First-principles data

Crystal	Method	Remark	Result
dissociation of adsorbed SiH3OC(CH3)(CHC(CH3)(O)) into adsorbed SiH2OC(CH3)(CHC(CH3)(O)) and an adsorbed H atom on the (321) surface of Mo	harmonic transition-state theory on RPBE//rev-vdW-DF2	a lower, chelated state may have been missed; it probably has a faster way to split	log10 of the rate constant of the forward reaction in s⁻¹ at 200 °C 6.0; log10 of the rate constant of the forward reaction in s⁻¹ at 300 °C 7.2; log10 of the rate constant of the forward reaction in s⁻¹ at 400 °C 8.1
the reaction CH3OH* → CH3* + OH* on Si-terminated C54-TiSi2(111)	harmonic transition-state theory on RPBE//rev-vdW-DF2	a structure isn't fully relaxed	log10 of the rate constant of the forward reaction in s⁻¹ at 200 °C 4.3; log10 of the rate constant of the forward reaction in s⁻¹ at 300 °C 6.0; log10 of the rate constant of the forward reaction in s⁻¹ at 400 °C 7.3; log₁₀(k_−1/s⁻¹), reverse step, per site with θ = 1 for each reacting adsorbate, T = 300 °C -4.4; log10 of the reactive uptake coefficient per gas-surface collision at T = 300 °C -11.6